DFT results

trigonal PtCuAl (P-3m1, trigonal), neutral V_Cu center (site 2 of 2), 36-atom cell, chemical potentials of the pure elements
functional: r²SCAN
remark: doubtful
defect formation energy: 0.0 eV

hexagonal Ni3GeTe2 (P6_3/mmc, hexagonal)
functional: rVV10
volume: 19 Å³ per atom